First-principles data

According to PET-MAD-S 1.6 (machine-learned potential), an In atom occupying a Si lattice site (In$_\text{Si}$) in β-MoSi$_{2}$ (substituted fraction x = 1/18) has a substitution energy of 1.85 eV.
At the revTPSS level, an In atom occupying a Mo lattice site (In$_\text{Mo}$) (next to 5 S and 1 Se) in W$_{2}$Mo$_{2}$S$_{5}$Se$_{3}$ (Cm) (substituted fraction x = 1/4) (remark: doubtful: it includes the strain energy of another functional's geometry) shows a substitution energy of 5.13 eV.